Simulation summary

Compound & Case & Method & Remark & Result \\
\hline
gaseous BHCl & name: chlorohydridoboron & CCSD(T)//ωB97X-D3(BJ) & not checked against measurements & vertical ionization energy 8.66 eV; adiabatic electron affinity 0.72 eV; anion vertical detachment energy 1.28 eV \\
solid Ti(C5H5)2(CH3Se)2 (CH3Se has SMILES C[Se-]) & molecular crystal, space group P41212, 4 formula units per primitive cell & PBE0-D4//rev-vdW-DF2 & the same calculation in rev-vdW-DF2 missed its lab check on differences between like compounds & static sublimation energy (no vibrations) 114.6 kJ/mol; sublimation enthalpy at 298 K 110.1 kJ/mol; D4 dispersion part of the static sublimation energy 107.5 kJ/mol \\